Calculated properties

| Compound | Space group | Method | Magnetic moment [μB per atom] |
|---|---|---|---|
| Cu₃InAlBi₃ | P1, No. 1 | r2SCAN+rVV10 | 0.00 |